Compound & Case & Functional & Remark & Result \\
\hline
non-crystalline In-Ga oxide of metal composition In:Ga = 1:2 & O atom (bonded to 3 In and 1 Ga; 2.64 Å from the defect) at an O vacancy holding one H (charge -1; as H on metal; the missing O was bonded to 1 In and 2 Ga; nearest metals Ga at 1.5 Å, In at 1.6 Å, Ga at 2.3 Å, Ga at 3.3 Å and In at 3.4 Å) & HSE06 on r2SCAN geometries & such values missed their lab check; a learned potential made the glass; metals trap two of the electrons, and in HSE06 such forms are almost never as stable as charge +1 & ¹⁷O quadrupole coupling C_Q (eQV_zz/h) 3.00 MHz \\
non-crystalline In–Ga–Zn oxide with [In]:[Ga]:[Zn] = 2:3:1 & O atom (bonded to 3 Ga; 2.92 Å from the defect) at an O vacancy holding two H (charge +2; as one H on metal and a hydroxyl; the missing O was bonded to 2 In and 2 Ga; nearest metals Ga at 1.9 Å, Ga at 2.4 Å, In at 2.5 Å, In at 3.0 Å and In at 3.4 Å) & r2SCAN meta-GGA & such values missed their lab check; a learned potential made the glass & ¹⁷O quadrupole coupling C_Q (eQV_zz/h) 6.45 MHz; EFG asymmetry parameter η 0.36 \\
non-crystalline In–Ga–Zn oxide with [In]:[Ga]:[Zn] = 4:1:1 & O atom (bonded to 3 In and 1 Zn at 2.02 to 2.39 Å), defect-free, quenched sample 6 & r2SCAN with semicore states & such values missed their lab check; a learned potential made the glass & ¹⁷O quadrupole coupling C_Q (eQV_zz/h) -3.27 MHz \\
non-crystalline In-Ga oxide of metal composition In:Ga = 1:5 & O atom (bonded to 3 Ga; 3.22 Å from the defect) at an O vacancy holding two H (charge 0; as two H on metals; the missing O was bonded to 3 Ga; nearest metals Ga at 1.9 Å, Ga at 2.0 Å, Ga at 2.1 Å, Ga at 3.7 Å and Ga at 3.9 Å) & HSE06 on r2SCAN geometries & such values missed their lab check; a learned potential made the glass & ¹⁷O quadrupole coupling C_Q (eQV_zz/h) 6.99 MHz \\
non-crystalline In–Ga–Zn oxide with [In]:[Ga]:[Zn] = 1:2:1 & O atom (bonded to 1 In, 1 Ga and 1 Zn; 3.94 Å from the defect) at an O vacancy with two H 2.2 and 4.7 Å away (charge +2; as one H on metal and a hydroxyl; the missing O was bonded to 2 In, 1 Ga and 1 Zn; the metals nearest to the vacant site are Zn at 2.0 Å, Ga at 2.1 Å, In at 2.5 Å, In at 2.9 Å and Ga at 3.2 Å) & r2SCAN meta-GGA & such values missed their lab check; a learned potential made the glass & ¹⁷O quadrupole coupling C_Q (eQV_zz/h) 4.67 MHz; EFG asymmetry parameter η 0.65 \\
amorphous InGaZnO$_{4}$ cooled from the melt at 3 K/ps & O atom (bonded to 1 In and 2 Ga; to 2 Ga and 1 Zn without the defect; 2.04 Å from the defect) at an O vacancy (charge +2; the missing O was bonded to 2 Ga and 2 Zn; nearest metals Ga at 2.1 Å, Zn at 2.2 Å, Zn at 2.3 Å, Ga at 2.4 Å and In at 3.4 Å) & HSE06 on r2SCAN geometries & such values missed their lab check; a learned potential made the glass; the sign means little, as η is near 1 & ¹⁷O quadrupole coupling C_Q (eQV_zz/h) 4.15 MHz \\
non-crystalline Ga-Zn oxide of metal composition Ga:Zn = 2:1 & O atom (bonded to 2 Ga and 1 Zn; 2.60 Å from the defect) at interstitial H (charge -1; as a hydroxyl; nearest metals Ga at 2.4 Å, Ga at 2.5 Å, Ga at 2.6 Å, Ga at 2.8 Å and Zn at 3.0 Å) & LAK on r2SCAN geometries & such values missed their lab check; a learned potential made the glass; metals trap two of the electrons; includes a lasting rearrangement of the glass & ¹⁷O quadrupole coupling C_Q (eQV_zz/h) 5.03 MHz \\
non-crystalline Ga-Zn oxide of metal composition Ga:Zn = 1:1 & O atom (bonded to 2 Ga and 1 Zn; 2.98 Å from the defect) at interstitial H (charge +1; as a hydroxyl; nearest metals Ga at 2.3 Å, Ga at 2.3 Å, Zn at 2.4 Å, Ga at 2.7 Å and Zn at 3.0 Å) & r2SCAN meta-GGA & such values missed their lab check; a learned potential made the glass; includes a lasting rearrangement of the glass & ¹⁷O quadrupole coupling C_Q (eQV_zz/h) 3.93 MHz; EFG asymmetry parameter η 0.84 \\
non-crystalline In-Ga oxide of metal composition In:Ga = 3:1 & O atom (bonded to 3 In at 2.01 to 2.14 Å) (the higher in coupling of 2 such), defect-free, quenched sample 7 & r2SCAN with semicore states & such values missed their lab check; a learned potential made the glass & ¹⁷O quadrupole coupling C_Q (eQV_zz/h) 5.19 MHz \\
non-crystalline In–Ga–Zn oxide with [In]:[Ga]:[Zn] = 1:1:4 & O atom (bonded to 1 In and 3 Zn; 2.81 Å from the defect) at interstitial H (charge +1; as a hydroxyl; nearest metals Zn at 2.4 Å, Zn at 2.4 Å, Zn at 2.4 Å, Zn at 2.6 Å and In at 2.7 Å) & LAK on r2SCAN geometries & such values missed their lab check; a learned potential made the glass; includes a lasting rearrangement of the glass & ¹⁷O quadrupole coupling C_Q (eQV_zz/h) 3.08 MHz \\
non-crystalline In–Ga–Zn oxide with [In]:[Ga]:[Zn] = 1:3:6 & O atom (bonded to 2 Ga and 2 Zn; 3.34 Å from the defect) at an O vacancy with one H 2.9 Å away (charge -1; as H on metal; the missing O was bonded to 1 Ga and 2 Zn; the metals nearest to the vacant site are Ga at 1.5 Å, Zn at 1.7 Å, Zn at 1.8 Å, Zn at 2.7 Å and Ga at 3.3 Å) & r2SCAN meta-GGA & such values missed their lab check; a learned potential made the glass; metals trap two of the electrons, and in HSE06 such forms are almost never as stable as charge +1 & ¹⁷O quadrupole coupling C_Q (eQV_zz/h) -3.14 MHz; EFG asymmetry parameter η 0.71 \\
non-crystalline In-Zn oxide of metal composition In:Zn = 1:3 & O atom (bonded to 3 In and 1 Zn; 3.77 Å from the defect) at an O vacancy with one H 3.4 Å away (charge -1; as H on metal; the missing O was bonded to 3 In and 1 Zn; the metals nearest to the vacant site are In at 1.7 Å, Zn at 2.0 Å, Zn at 2.2 Å, Zn at 2.7 Å and Zn at 3.0 Å) & LAK on r2SCAN geometries & such values missed their lab check; a learned potential made the glass; it may ionize in a larger cell; metals trap two of the electrons, and in HSE06 such forms are almost never as stable as charge +1; the sign means little, as η is near 1 & ¹⁷O quadrupole coupling C_Q (eQV_zz/h) -3.68 MHz \\
non-crystalline In–Ga–Zn oxide with [In]:[Ga]:[Zn] = 3:1:1 & O atom (bonded to 3 In and 1 Ga; to 3 In and 1 Zn without the defect; 2.94 Å from the defect) at interstitial H (charge -1; as a hydroxyl; nearest metals In at 2.3 Å, Zn at 2.3 Å, Zn at 2.6 Å, In at 2.7 Å and In at 2.8 Å) & r2SCAN meta-GGA & such values missed their lab check; a learned potential made the glass; it may ionize in a larger cell; metals trap two of the electrons, and in HSE06 such forms are almost never as stable as charge +1 & ¹⁷O quadrupole coupling C_Q (eQV_zz/h) -3.11 MHz; EFG asymmetry parameter η 0.80 \\
amorphous In-Ga-Zn oxide (In:Ga:Zn = 1:4:1) & O atom (neighbours Ga at 1.79 Å (which has 4 O), In at 2.09 Å (5 O), In at 2.14 Å (4 O); 2.48 Å from the defect) at interstitial H (charge -1; as H on metal; nearest metals In at 1.9 Å, In at 2.1 Å, Ga at 2.8 Å, In at 3.0 Å and Ga at 3.0 Å) & HSE06 on r2SCAN geometries & such values missed their lab check; a learned potential made the glass; usually not the lowest form at this charge & ¹⁷O quadrupole coupling C_Q (eQV_zz/h) 5.56 MHz; EFG asymmetry parameter η 0.41 \\
amorphous In-Zn oxide (In:Zn = 1:5) & O atom (bonded to 4 Zn; 3.49 Å from the defect) at an O vacancy (charge 0; the missing O was bonded to 1 In and 3 Zn; nearest metals Zn at 1.5 Å, Zn at 2.0 Å, Zn at 2.4 Å, In at 2.5 Å and Zn at 3.1 Å) & HSE06 on r2SCAN geometries & such values missed their lab check; a learned potential made the glass & ¹⁷O quadrupole coupling C_Q (eQV_zz/h) -2.28 MHz \\
amorphous In-Zn oxide (In:Zn = 2:1) & O atom (bonded to 4 In; 2.35 Å from the defect) at an O vacancy (charge 0; the missing O was bonded to 4 In; nearest metals In at 2.0 Å, In at 2.0 Å, In at 2.5 Å, In at 2.6 Å and In at 3.3 Å) & LAK on r2SCAN geometries & such values missed their lab check; a learned potential made the glass; it may ionize in a larger cell; includes a lasting rearrangement of the glass & ¹⁷O quadrupole coupling C_Q (eQV_zz/h) 2.17 MHz \\
non-crystalline In–Ga–Zn oxide with [In]:[Ga]:[Zn] = 2:1:3 & O atom (bonded to 1 Ga and 2 Zn at 1.79 to 1.96 Å), defect-free, quenched sample 7 & r2SCAN with semicore states & such values missed their lab check; a learned potential made the glass & ¹⁷O quadrupole coupling C_Q (eQV_zz/h) 4.67 MHz \\
amorphous Ga-Zn oxide (Ga:Zn = 1:5) & O atom (bonded to 4 Zn; 3.49 Å from the defect) at an O vacancy (charge +2; the missing O was bonded to 4 Zn; nearest metals Zn at 2.1 Å, Zn at 2.6 Å, Zn at 2.7 Å, Zn at 2.8 Å and Zn at 3.4 Å) & r2SCAN meta-GGA & such values missed their lab check; a learned potential made the glass; the sign means little, as η is near 1 & ¹⁷O quadrupole coupling C_Q (eQV_zz/h) 1.25 MHz; EFG asymmetry parameter η 0.99 \\
non-crystalline In–Ga–Zn oxide with [In]:[Ga]:[Zn] = 3:2:1 & O atom (bonded to 3 In at 2.07 to 2.18 Å), defect-free, quenched sample 6 & LAK on r2SCAN geometries & such values missed their lab check; a learned potential made the glass & ¹⁷O quadrupole coupling C_Q (eQV_zz/h) 4.84 MHz \\
non-crystalline In-Zn oxide of metal composition In:Zn = 5:1 & O atom (bonded to 3 In and 1 Zn; to 2 In and 1 Zn without the defect; 3.47 Å from the defect) at an O vacancy (charge 0; the missing O was bonded to 3 In; nearest metals In at 1.5 Å, In at 1.9 Å, In at 2.7 Å, In at 2.8 Å and Zn at 2.9 Å) & HSE06 on r2SCAN geometries & such values missed their lab check; a learned potential made the glass & ¹⁷O quadrupole coupling C_Q (eQV_zz/h) 2.85 MHz \\
a-Ga$_{2}$O$_{3}$ & O atom (bonded to 3 Ga; 3.58 Å from the defect) at an O vacancy (charge +2; the missing O was bonded to 3 Ga; nearest metals Ga at 1.7 Å, Ga at 2.1 Å, Ga at 2.8 Å, Ga at 3.1 Å and Ga at 3.6 Å) & r2SCAN meta-GGA & such values missed their lab check; a learned potential made the glass; includes a lasting rearrangement of the glass & ¹⁷O quadrupole coupling C_Q (eQV_zz/h) 5.89 MHz; EFG asymmetry parameter η 0.47 \\
non-crystalline In-Ga oxide of metal composition In:Ga = 1:1 & O atom (bonded to 3 Ga; 3.34 Å from the defect) at an O vacancy (charge 0; the missing O was bonded to 1 In and 2 Ga; nearest metals In at 1.3 Å, Ga at 1.6 Å, In at 3.5 Å, Ga at 3.5 Å and Ga at 3.5 Å) & HSE06 on r2SCAN geometries & such values missed their lab check; a learned potential made the glass; includes a lasting rearrangement of the glass & ¹⁷O quadrupole coupling C_Q (eQV_zz/h) 5.26 MHz \\
non-crystalline Ga-Zn oxide of metal composition Ga:Zn = 5:1 & O atom (bonded to 3 Ga; 3.76 Å from the defect) at interstitial H (charge +1; as a hydroxyl; nearest metals Ga at 2.5 Å, Ga at 2.6 Å, Ga at 3.1 Å, Ga at 3.4 Å and Ga at 3.5 Å) & HSE06 on r2SCAN geometries & such values missed their lab check; a learned potential made the glass & ¹⁷O quadrupole coupling C_Q (eQV_zz/h) 5.78 MHz \\
non-crystalline In-Zn oxide of metal composition In:Zn = 1:2 & O atom (bonded to 2 In and 2 Zn at 1.95 to 2.25 Å), defect-free, quenched sample 3 & r2SCAN with semicore states & such values missed their lab check; a learned potential made the glass & ¹⁷O quadrupole coupling C_Q (eQV_zz/h) -1.69 MHz \\
non-crystalline Ga-Zn oxide of metal composition Ga:Zn = 1:2 & O atom (bonded to 1 Ga and 2 Zn at 1.82 to 1.96 Å) (the higher in coupling of 2 such), defect-free, quenched sample 5 & LAK on r2SCAN geometries & such values missed their lab check; a learned potential made the glass & ¹⁷O quadrupole coupling C_Q (eQV_zz/h) 4.65 MHz \\
non-crystalline In–Ga–Zn oxide with [In]:[Ga]:[Zn] = 2:1:1 & O atom (bonded to 1 In, 2 Ga and 1 Zn; 3.82 Å from the defect) at an O vacancy holding one H (charge -1; as H on metal; the missing O was bonded to 1 In and 2 Ga; nearest metals Ga at 1.9 Å, Ga at 2.0 Å, In at 2.3 Å, In at 3.0 Å and Zn at 3.5 Å) & LAK on r2SCAN geometries & such values missed their lab check; a learned potential made the glass; it may ionize in a larger cell; metals trap two of the electrons, and in HSE06 such forms are almost never as stable as charge +1 & ¹⁷O quadrupole coupling C_Q (eQV_zz/h) -2.53 MHz \\
non-crystalline In–Ga–Zn oxide with [In]:[Ga]:[Zn] = 10:1:1 & O atom (bonded to 3 In and 1 Zn; 3.96 Å from the defect) at an O vacancy (charge +2; the missing O was bonded to 4 In; nearest metals In at 2.1 Å, In at 2.2 Å, In at 2.5 Å, In at 2.7 Å and In at 3.0 Å) & r2SCAN meta-GGA & such values missed their lab check; a learned potential made the glass; includes a lasting rearrangement of the glass & ¹⁷O quadrupole coupling C_Q (eQV_zz/h) -2.62 MHz; EFG asymmetry parameter η 0.67 \\
amorphous In-Ga oxide (In:Ga = 2:1) & O atom (bonded to 3 In and 1 Ga; to 2 In and 1 Ga without the defect; 3.05 Å from the defect) at an O vacancy holding two H (charge +2; as one H on metal and a hydroxyl; the missing O was bonded to 2 In and 2 Ga; nearest metals Ga at 1.8 Å, Ga at 1.9 Å, In at 2.7 Å, In at 3.2 Å and Ga at 3.5 Å) & HSE06 on r2SCAN geometries & such values missed their lab check; a learned potential made the glass; includes a lasting rearrangement of the glass & ¹⁷O quadrupole coupling C_Q (eQV_zz/h) 3.66 MHz \\